Computed values

crystal & symmetry & theory & result & expt. \\
\hline
K$_{2}$BeSnS$_{4}$ & I$\bar{4}$ & r2SCAN+rVV10 & effective mass of electrons in the (001) plane 0.64 mₑ; electron effective mass m$_{e}$* along the c direction 0.61 mₑ & - \\
AlNpO$_{3}$ & R$\bar{3}$c & r2SCAN+U & aluminum 3p occupation number per atom 0.6; Al 3p-band center vs. VBM (occupied states) -6.34 eV; neptunium 6d occupation number per atom 1.1; Np 6d-band center vs. VBM (occupied states) -5.06 eV; neptunium 5f occupation number per atom 4.2; Np 5f-band center vs. VBM (occupied states) -0.28 eV & - \\
SrCaCr(PO4)2 & P-1 & r2SCAN+U & formation energy per atom -2.92 eV per atom & - \\
Nb$_{2}$MoRu & P4/mmm & r²SCAN & average QTAIM atomic volume of Nb 14.1 Å³; average QTAIM atomic volume of Mo 17.6 Å³; average QTAIM atomic volume of Ru 19.2 Å³ & - \\
Li$_{4}$CrTi$_{3}$S$_{8}$ & Cm & r2SCAN shifted to the HSE06 gap & RI (λ = 589 nm, ⊥ ab plane) 2.79; index of refraction for b-polarized light (589 nm) 4.29; refractive index n$_{a}$ at 589 nm 4.61 & - \\
Ca$_{2}$Ir$_{7}$Al$_{12}$ & P$\bar{6}$ & r²SCAN & ρλ product along the least favorable axis 54.6 ×10⁻¹⁶ Ω m² & - \\
Ba2Ca(BO3)2 & R-3m & HSE & theoretical E$_{g}$ 6.01 eV & - \\
Pd2Au3Al2 & C2/m & r²SCAN & elastic stiffness C11 185 GPa; elastic stiffness C12 148 GPa; elastic stiffness C13 123 GPa; elastic stiffness C22 190 GPa; elastic stiffness C23 128 GPa; elastic stiffness C33 203 GPa & - \\
Sr$_{3}$Fe$_{2}$O$_{6}$ & R$\bar{3}$c & HSE & theoretical direct band gap 2.54 eV & - \\
PrNiGe3 & Cmmm & r²SCAN & formation energy per atom -0.62 eV per atom & - \\
Fe$_{7}$Al$_{2}$ & P$\bar{3}$m1 & r²SCAN & minimum Fe–Fe interatomic distance 2.39 Å; shortest Fe–Al distance 2.50 Å & - \\
Ta$_{6}$VRu$_{5}$ & Cmmm & r²SCAN & bulk elastic modulus 260 GPa & - \\
CsPuSnCl6 & C2 & r2SCAN+rVV10 & shortest Pu–Cl distance 2.70 Å; shortest Sn–Cl distance 2.74 Å; shortest Cs–Cl distance 3.43 Å & - \\
pyrochlore Tl$_{2}$Mn$_{2}$O$_{7}$ & - & HSE & theoretical E$_{g}$ 1.19 eV & optical gap 1.6 eV (pyrochlore, 295 K, approximate, from onset of optical conductivity, reflectivity Kramers-Kronig analysis) \\
K2RuO3 & P63/m & r²SCAN & cell volume per atom 21.1 Å³ per atom & - \\
Th6Mn23-type Lu$_{6}$Fe$_{23}$ & - & r2SCAN with spin–orbit coupling & local orbital moment on Lu for spin quantisation along the a axis -0.015 Bohr magnetons & - \\